Simulation summary

Calculations on EtSH/IrO$_{2}$(110) (clean surface) (coverage 0.83 per nm², intact) with rev-vdW-DF2 (remark: the same calculation in r2SCAN+rVV10 missed its lab check; the thin slab distorts; at best metastable, as a reacted form is lower in r2SCAN+rVV10) yield an adsorption energy E$_{ads}$ (negative = exothermic) of -2.73 eV.